At the DFT (r2SCAN) level, LaFe2Al (Pmma) shows an absolute value of the nuclear quadrupole coupling constant of aluminum of 3.83 MHz and a maximum aluminum nuclear quadrupole resonance (NQR) frequency of 1.11 MHz.
At the r²SCAN+U level, triclinic La2ZnCrO6 (No. 2) shows an average net Bader charge per La atom of 2.16 e, an average net Bader charge per Zn atom of 1.38 e, an average net Bader charge per Cr atom of 2.06 e and an average net Bader charge per O atom of -1.29 e.
At the DFT (r2SCAN) level, Zr5Ge2 (C2/c) shows an electric field gradient V_zz at Ge of 5.29 ×10²¹ V/m², an EFG asymmetry parameter η at the Ge site of 0.65, an absolute value of the nuclear quadrupole coupling constant of germanium of 25.1 MHz and a maximum germanium nuclear quadrupole resonance (NQR) frequency of 4.03 MHz.
According to r²SCAN+rVV10, monoclinic Sn4SbSe7 (No. 8) has an elastic constant C44 of 16.5 GPa, an elastic constant C55 of 15.9 GPa, an elastic constant C66 of 34.0 GPa, an elastic constant C15 of -1.4 GPa, an elastic constant C25 of -0.8 GPa and an elastic constant C35 of 3.1 GPa.
At the r²SCAN+rVV10 level, monoclinic Ti3Sn5S12 (No. 6) shows an elastic constant C11 of 42.0 GPa, an elastic constant C12 of 25.2 GPa, an elastic constant C13 of 23.5 GPa, an elastic constant C22 of 114 GPa, an elastic constant C23 of 18.2 GPa and an elastic constant C33 of 48.3 GPa.
At the DFT (r2SCAN) level, monoclinic Na3La2YS6 (No. 12) shows a valence-band separation E_v1 − E_v2 of 0.00 eV.
At the DFT (r2SCAN) level, tetragonal Ti2VMn5B2 (No. 127) shows an electric field gradient V_zz at Ti of -1.43 ×10²¹ V/m², an EFG asymmetry parameter η at the Ti site of 0.85, an absolute value of the nuclear quadrupole coupling constant of titanium of 8.55 MHz, a maximum titanium nuclear quadrupole resonance (NQR) frequency of 1.69 MHz, an electric field gradient V_zz at V of -2.01 ×10²¹ V/m² and an EFG asymmetry parameter η at the V site of 0.00.
According to DFT (r2SCAN), orthorhombic Nb2Rh3Pt (No. 65) has a reflectance trough wavelength of 460 nm and a reflectance at the dip of 60 %.
At the DFT (r2SCAN) level, SrMgSn3 (I-4m2) shows an electric field gradient V_zz at Sr of 3.15 ×10²¹ V/m², an EFG asymmetry parameter η at the Sr site of 0.00, an absolute value of the nuclear quadrupole coupling constant of strontium of 23.3 MHz, a maximum strontium nuclear quadrupole resonance (NQR) frequency of 3.88 MHz, an electric field gradient V_zz at Mg of -0.41 ×10²¹ V/m² and an EFG asymmetry parameter η at the Mg site of 0.00.
At the r²SCAN+U level, KMo3O6(PO4)2 (P21/m) shows a net magnetization of 0.05 μB per atom.
At the r²SCAN+U level, monoclinic Mn2SiF8 (No. 12) shows an average spin moment per Mn atom including induced moments of 5 μB.
According to r²SCAN+rVV10, Rb2CaYbSb2 (P-4m2) has a Sb 5s-band center vs. VBM (occupied states) of -9.20 eV, a 5p-projected electron count per Sb site in the occupied bands of 4.5 and a Sb 5p-band center vs. VBM (occupied states) of -2.28 eV.
According to r²SCAN shifted to the HSE06 gap, rhombohedral ordered ZnSe0.75S0.25 (No. 160) has a computed offset of the absorption onset above the band gap of 0.06 eV, a direct absorption onset at α = 10 μm⁻¹ of 3.86 eV, a direct contribution to the absorption coefficient at 589 nm of 0.00 per μm and an ideal solar conversion efficiency of a 0.5 micron thick PV cell without phonon-assisted absorption of 11.3 %.
At the DFT (r2SCAN) level, monoclinic Ge3Se4 (No. 12) shows a mean Ge Bader volume of 16.2 Å^3 and a mean Se Bader volume of 28.2 Å^3.
According to hybrid DFT (HSE06), CuI2Br4 (P1) has a computed E_g (direct) of 1.11 eV.
According to r²SCAN+rVV10, monoclinic K2Y2PaSe6 (No. 12) has a V/N of 31.3 Å3/atom.
According to DFT (r2SCAN), tetragonal V4Fe4Ir5 (No. 87) has a local magnetic moment on V of -0.95 μB and a local magnetic moment on Fe of 2.93 μB.
At the hybrid DFT (HSE06) level, orthorhombic Ra2MnAs2 (No. 72) shows a computed E_g of 1.29 eV.
According to DFT (r2SCAN), tetragonal La2IrPdAs2O2 (No. 115) has a mean La Bader volume of 19.6 Å^3, a mean Ir Bader volume of 21.4 Å^3, a mean Pd Bader volume of 17.9 Å^3, a mean As Bader volume of 21.3 Å^3 and a mean O Bader volume of 13.6 Å^3.
At the DFT (r2SCAN) level, MnAl10 (Fd-3m) shows a formation enthalpy of -0.03 eV/atom.
According to DFT (r2SCAN), InGa3N4 (Cm) has an elastic constant C11 of 315 GPa, an elastic constant C12 of 100 GPa, an elastic constant C13 of 123 GPa, an elastic constant C22 of 310 GPa, an elastic constant C23 of 116 GPa and an elastic constant C33 of 295 GPa.
According to DFT (r2SCAN), LiBa2PuO6 (Fm-3m) has an energy above the ground-state hull of 0.0 meV atom⁻¹, a cohesion energy of 5.42 eV/atom, a density of 7.11 g/cm³ and a ΔE_f with SOC of -2.896 eV/atom.
At the r²SCAN+rVV10 level, triclinic C20H17F5N2O2 (No. 1) shows an electron effective mass m_n* (density of states) of 1.5 mₑ, an effective conduction band density of states (300 K) of 4.6e+19 cm^-3, a splitting between the lowest and second-lowest conduction bands of 0.16 eV, a m_h of 8.5 mₑ, a valence band DOS mass of 12 mₑ and a valence-band effective DOS at 300 K of 1e+21 cm^-3.
At the DFT (r2SCAN) level, Sc2MnFe3 (P63/mmc) shows an electronic DOS at the Fermi energy of 0.78 per eV per atom.
At the DFT (r2SCAN) level, rhombohedral La2Zn12Al5 (No. 166) shows a mean La Bader volume of 22.4 Å^3, a mean Zn Bader volume of 17.2 Å^3 and a mean Al Bader volume of 13.7 Å^3.
At the DFT (r2SCAN) level, tetragonal Sr5InGa2 (No. 140) (remark: metallic, and in good metals electrons carry most of the heat) shows a B/G ratio of 1.81, a longitudinal elastic wave velocity (v_l) of 3.37 km s⁻¹, a transverse acoustic velocity of 1.90 km s⁻¹, a v_m of 2.12 km s⁻¹, a Debye characteristic temperature of 189 K and a minimum phonon thermal conductivity of 0.36 W/mK.
According to DFT (r2SCAN), monoclinic La8RuZn2 (No. 12) has an interband imaginary permittivity ε″ at 0.5 eV of 91, an interband imaginary permittivity ε″ at 0.75 eV of 69, an interband imaginary permittivity ε″ at 1 eV of 50, an interband imaginary permittivity ε″ at 1.25 eV of 40, an interband imaginary permittivity ε″ at 1.5 eV of 32 and an interband imaginary permittivity ε″ at 2 eV of 22.
According to r²SCAN+U, orthorhombic NiCmO3 (No. 62) has a total magnetic moment of 8 μB per formula unit, a saturation magnetization of 1.67 T and a spin polarization at the Fermi level of 100 %.
At the r²SCAN+rVV10 shifted to the HSE06 gap level, triclinic C16H22ORu (No. 2) shows a RI at 589 nm (vibration direction 52° from a) of 1.80, a refractive index at 589 nm for light polarized at 35° to b of 1.89 and a principal index of refraction at λ = 589 nm with vibration direction 43° from c of 1.92.
At the DFT (r2SCAN) level, cubic RbCaCoH6 (No. 216) shows an average net Bader charge per Rb atom of 0.74 e, an average net Bader charge per Ca atom of 1.60 e, an average net Bader charge per Co atom of 0.40 e and an average net Bader charge per H atom of -0.46 e.
At the r²SCAN+rVV10 level, Ba3Bi2Sb4 (C2/m) shows a V/N of 37.2 Å3/atom.
At the DFT (r2SCAN) level, monoclinic KSr2IO6 (No. 14) shows a 3p-projected electron count per K site in the occupied bands of 5.9, a K 3p-band center vs. VBM (occupied states) of -11.58 eV, a 5p-projected electron count per I site in the occupied bands of 1.4, an I 5p-band center vs. VBM (occupied states) of -5.55 eV, a 2p-projected electron count per O site in the occupied bands of 5.1 and an O 2p-band center vs. VBM (occupied states) of -1.87 eV.